Simulation summary

With MACE-MPA-0 (machine-learned potential), we obtain for In4SbPBi2 (I-4) a ΔE_f of -0.06 eV atom⁻¹.
With HSE06, we obtain for MgCdPb2Sb4 (I-4) a ΔE_f of -0.05 eV atom⁻¹.
Calculations on Ag3AsSe4 (P-43m) with PET-OMAD-S (machine-learned potential) yield a ΔE_f of 0.01 eV atom⁻¹.
Calculations on AuGaSe2 (I-42d) with r2SCAN+D3(BJ) yield a ΔE_f of -0.37 eV atom⁻¹.
With r2SCAN+rVV10, we obtain for Sn4STe3 (C2/m) a ΔE_f of -0.31 eV atom⁻¹.
With PET-OMat-S (machine-learned potential), we obtain for FePd2Cu (P4/mmm) a ΔE_f of -0.10 eV atom⁻¹.
With r2SCAN-L, we obtain for Cs5AgBr4 (I4/mmm) a ΔE_f of -1.61 eV atom⁻¹.
With r2SCAN, we obtain for Rb2GaAlO4 (I-4) a ΔE_f of -2.43 eV atom⁻¹.
Calculations on Ba2Te2SeS3 (Fmm2) with RPA@r2SCAN yield a ΔE_f of -1.23 eV atom⁻¹.
Calculations on LaHf2Ga2 (I4/mmm) with HSE06 yield a ΔE_f of -0.41 eV atom⁻¹.
With HSE06, we obtain for Y6TeO12 (R-3) a ΔE_f of -3.26 eV atom⁻¹.
With LDA, we obtain for TiNiGe (Pnma) a ΔE_f of -0.77 eV atom⁻¹.
Calculations on La2RhGe (Amm2) with PBEsol yield a ΔE_f of -0.77 eV atom⁻¹.
With r2SCAN, we obtain for BaCaLa2Ir (P4/mmm) a ΔE_f of -0.36 eV atom⁻¹.
Calculations on PbSn4SeTe4 (I4mm) with HSE06 yield a ΔE_f of -0.32 eV atom⁻¹.
With PBEsol+D3(BJ), we obtain for AlNO4 (P2_1) (remark: doubtful: it includes the strain energy of another functional's geometry) a ΔE_f of -1.13 eV atom⁻¹.